| Compound | Case | Theory | Remark | Result |
|---|---|---|---|---|
| silanol-terminated SiO2 (α-cristobalite, (101) face) with 4.9 single ≡Si–OH sites per nm² | Cl atom (in Cl2HO3Si; bonded to Si; one of 2 alike) of the adsorbed product of the step O-SiHCl2* + O3 → O-SiCl2(OOOH)* (earlier: SiHCl3 binds at O-H and loses Cl as HCl), coverage 0.61 × 10¹⁴ cm⁻² | r2SCAN on r2SCAN+rVV10 geometries | the product may have lower forms | ground-state partial charge on Cl from Bader analysis -0.73 e; Bader charge of Cl with the core hole (hole charge included) 0.06 e; Bader electrons gained by the adsorbate upon core-hole creation (overestimates the charge transfer) 0.09; full span of initial-state Cl 2p3/2 XPS shifts within the set of like atoms (highest − lowest) 0.18 eV |
| surface-fluorinated (-111)-oriented monoclinic HfO2 (fluorine areal density 18.3 nm⁻²) | Cl atom (bonded to Ta; Cl-Ta 2.29 Å; one of 2 alike) of intact adsorbed TaCl5, coverage 0.76 × 10¹⁴ cm⁻² | r2SCAN on r2SCAN+rVV10 geometries | the surface is metastable, as it has a lower form; partly dissociated, with a bond stretched by over 18%; a bond of the surface opens | ground-state partial charge on Cl from Bader analysis -0.47 e; Bader charge of Cl with the core hole (hole charge included) 0.12 e; Bader electrons gained by the adsorbate upon core-hole creation (overestimates the charge transfer) 0.11 |
| bare (10-10) facet of hexagonal wurtzite ZnO | Cl atom (in Cl2Ti; bonded to Ti, and to Zn of the surface) of the adsorbed product of the step TiCl3* → TiCl2* + Cl* (earlier: TiCl4 dissociates at its bond to Cl), coverage 0.75 × 10¹⁴ cm⁻² | r2SCAN on r2SCAN+rVV10 geometries | the product may have lower forms | ground-state partial charge on Cl from Bader analysis -0.62 e; Bader charge of Cl with the core hole (hole charge included) 0.05 e; Bader electrons gained by the adsorbate upon core-hole creation (overestimates the charge transfer) 0.33 |
| clean (0001)-oriented α-Al2O3 surface | Cl atom (in Cl5W; bonded to W; one of 3 alike) of reacted WCl6 (split into Cl5OW (with O from the slab, on Al) and Cl (on Al)), coverage 0.73 × 10¹⁴ cm⁻² | r2SCAN on r2SCAN+rVV10 geometries | other products may be lower; less sure, as electrons probably drifted into a level that the hole pulls down | Bader charge of Cl with the core hole (hole charge included) 0.08 e; Bader electrons gained by the adsorbate upon core-hole creation (overestimates the charge transfer) 0.18 |
| additional Cl atom in a-Ta50Si20N30 | in one cell, at the highest saddle of the easiest endless path, with nearby atoms Si 2.26, Ta 2.39, Ta 2.45, Si 2.46, Ta 2.47, Ta 2.65 Å away | r²SCAN | a learned potential made the glass | Bader charge on Cl -1.04 e; approximate V̄_Cl per atom 21.6 Å^3; maximum atomic displacement in the host (occurring for Si) 1.64 Å |
| Ir(111) surface with a 1/4 ML (2×2) oxygen overlayer in fcc hollow sites | Cl atom (bonded to Sn; one of 2 alike) of intact adsorbed SnCl4, coverage 0.98 × 10¹⁴ cm⁻² | r2SCAN on r2SCAN+rVV10 geometries | at best metastable, as a reacted form is lower | ground-state partial charge on Cl from Bader analysis -0.51 e; Bader charge of Cl with the core hole (hole charge included) 0.07 e; Bader electrons gained by the adsorbate upon core-hole creation (overestimates the charge transfer) 0.72; full span of initial-state Cl 2p3/2 XPS shifts within the set of like atoms (highest − lowest) 0.15 eV |
| pristine (-111) facet of m-ZrO2 | Cl atom (bonded to 2 Zr of the surface) of the adsorbed product of the step TiCl3* → TiCl2* + Cl* (earlier: TiCl4 dissociates at its bond to Cl), coverage 0.75 × 10¹⁴ cm⁻² | r2SCAN on r2SCAN+rVV10 geometries | the product may have lower forms | ground-state partial charge on Cl from Bader analysis -0.70 e; Bader charge of Cl with the core hole (hole charge included) 0.03 e; Bader electrons gained by the adsorbate upon core-hole creation (overestimates the charge transfer) 0.20 |
| bare (010) face of beta-Ga2O3 | Cl atom (bonded to 2 Ga of the surface) of reacted HfCl4 (split into Cl3Hf (on Ga and O) and Cl (on Ga)), coverage 0.73 × 10¹⁴ cm⁻² | r2SCAN on r2SCAN+rVV10 geometries | the surface is metastable, as it has a lower form; other products may be lower | ground-state partial charge on Cl from Bader analysis -0.52 e; Bader charge of Cl with the core hole (hole charge included) 0.10 e; Bader electrons gained by the adsorbate upon core-hole creation (overestimates the charge transfer) 0.30 |
| bare Co(0001) | Cl atom (bonded to 3 Co of the surface) of the adsorbed product of the step BCl3 → BCl2* + Cl*, coverage 1.19 per nm² | r2SCAN on r2SCAN+rVV10 geometries | the product may have lower forms | ground-state partial charge on Cl from Bader analysis -0.53 e; Bader charge of Cl with the core hole (hole charge included) -0.04 e; Bader electrons gained by the adsorbate upon core-hole creation (overestimates the charge transfer) 0.59 |
| bare CoSi2(111), ending in a Si-Co-Si trilayer | Cl atom (in Cl2OW; bonded to W) of reacted WOCl4 (split into Cl2OW (on Co and Si), Cl (on Si) and Cl (on Co and Si)), coverage 0.91 per nm² | r2SCAN on r2SCAN+rVV10 geometries | other products may be lower | ground-state partial charge on Cl from Bader analysis -0.52 e; Bader charge of Cl with the core hole (hole charge included) 0.03 e; Bader electrons gained by the adsorbate upon core-hole creation (overestimates the charge transfer) 0.81 |
| clean cubic TaN(100) in a distorted geometry | Cl atom (bonded to B, and to Ta of the surface; one of 2 alike) of intact adsorbed BCl3, coverage 0.65 × 10¹⁴ cm⁻² | r2SCAN on r2SCAN+rVV10 geometries | the thin slab distorts; the surface is metastable, as it has a lower form; a bond of the surface opens | ground-state partial charge on Cl from Bader analysis -0.67 e; Bader charge of Cl with the core hole (hole charge included) -0.03 e; Bader electrons gained by the adsorbate upon core-hole creation (overestimates the charge transfer) 0.38 |
| bare Pd(111) surface | Cl atom (bonded to 3 Pd of the surface) of reacted HCl (split into Cl (on Pd) and H (on Pd)), coverage 0.95 × 10¹⁴ cm⁻² | r2SCAN on r2SCAN+rVV10 geometries | other products may be lower | ground-state partial charge on Cl from Bader analysis -0.39 e; Bader charge of Cl with the core hole (hole charge included) 0.01 e; Bader electrons gained by the adsorbate upon core-hole creation (overestimates the charge transfer) 0.61 |